DFT results

When a surface O atom (bonded to Si, and to Hf of the adsorbate; 0.4 Å below the adsorbate-free surface's top heavy atom) beside the adsorbed product of the step O-Hf(C5H5)(NMe2)2* + H2O → O-Hf(C5H5)(NMe2)(OH)* + HNMe2 (earlier: HfCp(NMe2)3 binds at O-H and loses NMe2 as HNMe2) on OH-terminated α-cristobalite SiO₂(101) bearing 4.9 single Si–OH groups per square nanometer (coverage 0.61 per nm²) is calculated with r2SCAN ΔSCF on r2SCAN+rVV10 geometries (remark: its lab check passed, but had no case like this; the product may have lower forms), the EB(O 1s) (adsorbate-free surface E_vac = 0, calibrated to one experimental line) is 536.61 eV, the O 1s core-level shift with respect to the substrate line is -1.37 eV, the initial-state contribution to the O 1s core-level shift relative to the substrate peak is -0.65 eV and the final-state contribution to the O 1s core-level shift relative to the substrate peak is -0.72 eV.